DFT results

antipolar orthorhombic Pbca ZrO₂, εxx = εyy = -1% referred to the polar phase's (111) plane, this phase's own lowest-energy orientation / r²SCAN+rVV10 / average AIM (Bader) charge of Zr: 2.69 e / average AIM (Bader) charge of O: -1.34 e
non-crystalline SiO₂ with 4.1 surface OH groups per square nanometer, reaction AlMe3 → AlC2H6* + CH3* (AlMe3 = trimethylaluminium), 1.45 nm² supercell / HSE06-D3(BJ)//r²SCAN+rVV10 (remark: r2SCAN+rVV10 missed its lab check on barriers; one patch of a glass that a learned potential made; the slab has a lower form) / transition-state energy relative to the adsorbed state: 2.78 eV / energy of the transition state with respect to the separated reactants: 1.68 eV
the reaction PFO* → PO* + F* on Mo(110) / optB88-vdW//rev-vdW-DF2 (remark: the same calculation in rev-vdW-DF2 missed its lab check) / activation energy (Ea) relative to the adsorbed reactant state: 0.55 eV
low-density amorphous InGaZnO₄ (5.24 g/cm³), In atom (neighbours O at 2.10, 2.15, 2.18, 2.26 and 2.30 Å; H at 1.86 Å; nearest metal Ga at 3.00 Å; 1.86 Å from the defect) at interstitial H (charge -1; as H on metal; nearest metals In at 1.9 Å, In at 2.1 Å, Ga at 3.1 Å, Ga at 3.1 Å and Zn at 3.4 Å) / LAK on r²SCAN geometries (remark: such values missed their lab check, which had only other elements; a learned potential made the glass; usually not the lowest form at this charge) / ¹¹⁵In nuclear quadrupole coupling constant (C_Q): 232 MHz / asymmetry parameter η of the electric field gradient tensor: 0.15
wurtzite GaN in P6₃mc, Ti(Ga), defect charge +1, conc. 1E20 cm-3, w/o free-carrier scattering, directional avg. / PBEsol (partly with r²SCAN force constants) + T-matrix and Boltzmann transport (remark: the same calculation in r2SCAN missed its lab check on dopants that give free carriers; the defect's scattering is probably a little low; from a small supercell, whose images affect the defect strongly) / lattice thermal conductivity suppression (1 − κL/κL,0) at 300 K: 25 % / increase in thermal resistivity at 300 K: 1.5 m K/kW
amorphous MoO₃ with 4.1 OH/nm² (model of the native oxide on Mo), reaction O-H* + HfCl4 → O-HfCl3* + HCl at a full inhibitor layer of butanethiol (bound by BuSH + OH* → C4H9S* + H2O; 4.1 per nm²), less one molecule per cell,, 1.46 nm² supercell, gas pressure 10 Pa / transition-state theory on rev-vdW-DF2//r²SCAN+rVV10 (remark: not checked against measurements; from a constrained structure, not a true saddle; one patch of a glass that a learned potential made; the products lie above the transition state; the separated products may be too high; with estimated vibrations) / log10(r_net / s⁻¹) per site at 150 °C, competing reactions neglected: 3.6 / log10(r_net / s⁻¹) per site at 250 °C, competing reactions neglected: 3.5 / log10(r_net / s⁻¹) per site at 350 °C, competing reactions neglected: 3.3
otherwise H-covered Si (001)-2×1 surface with −3.0% in-plane lattice strain, reaction Cl* + H* → HCl(g) (recombinative desorption; both atoms leave one Si atom) with both atoms from the first of two neighbouring top atoms that aren't dimerised (SiH-Cl and SiH-H), 2.22 nm² surface cell / transition-state theory on RPBE//r²SCAN+rVV10 (remark: r2SCAN+rVV10 missed its lab check on barriers) / log10 of the rate constant in s⁻¹ at 400 °C: -2.1 / log10 of the rate constant in s⁻¹ at 600 °C: 1.6 / log10 of the rate constant in s⁻¹ at 800 °C: 3.9 / log10 of the rate constant in s⁻¹ at 1000 °C: 5.5
amorphous In-Ga-Zn oxide (In:Ga:Zn = 1:4:1), O atom (bonded to 4 Ga; 3.02 Å from the defect) at interstitial H (charge +1; as a hydroxyl; nearest metals Ga at 2.4 Å, Ga at 2.5 Å, Ga at 2.6 Å, Ga at 2.6 Å and In at 2.7 Å) / HSE06 on r²SCAN geometries (remark: such values missed their lab check; a learned potential made the glass) / ¹⁷O quadrupolar coupling constant C_Q: -2.51 MHz